LaSrO2Br (#63) by DFT-r2SCAN -> average atomic basin volume of strontium from Bader analysis 19.0 Å3, average atomic basin volume of lanthanum from Bader analysis 22.1 Å3, average atomic basin volume of oxygen from Bader analysis 15.6 Å3, average atomic basin volume of bromine from Bader analysis 41.9 Å3